Computed values

r2SCAN+rVV10 predicts that a surface N atom (bonded to 2 Si, and to Ga of the adsorbate; 0.4 Å below the adsorbate-free surface's top heavy atom; one of 3 alike) beside reacted GaMe3 (split into Ga (on N) and 3 × CH3 (on Si)) on β-Si₃N₄ (0001) surface without adsorbates (coverage 0.67 per nm²) (remark: the surface is metastable, as it has a lower form; other products may be lower) has a shortest N–Si bond length of 1.73 angstrom, a max. N-Si bond distance of 1.74 angstrom and a surface–adsorbate N–Ga bond length of 1.93 angstrom.